Formula; System; Theory; Remark; Result
reaction Al(CH3CH(CH2)CH3)2(CH3)* → Al(CH3CH(CH2)CH3)(CH3)* + CH3CH(CH2)CH3* on Al-terminated D023-ZrAl3(110); -; harmonic transition-state theory on RPBE//rev-vdW-DF2; no saddle, as the path falls straight to the products; "log10 of the forward rate constant in s⁻¹ (200 °C) 11.6; log10 of the forward rate constant in s⁻¹ (300 °C) 11.8; log10 of the forward rate constant in s⁻¹ (400 °C) 12.0; log10 of the backward rate constant in s⁻¹ (300 °C, per site at unit coverages) 7.7; log10 of the reaction probability per collision from the gas (300 °C) -8.6"
SiHCl₃(ad) → SiCl₃(ad) + H(ad) on RuSi(110) (CsCl prototype, Ru/Si-terminated) with CO precoverage 6.2 nm⁻²; 0.97 nm² surface supercell; harmonic transition-state theory on RPBE//rev-vdW-DF2; "DFT didn't follow the whole path; may be too fast, as any rise to the separated fragments isn't counted; the reactant is unbound in this method, so this means little"; "log10 of the forward rate constant in s⁻¹ (200 °C) 3.4; log10 of the forward rate constant in s⁻¹ (300 °C) 4.9; log10 of the forward rate constant in s⁻¹ (400 °C) 5.9"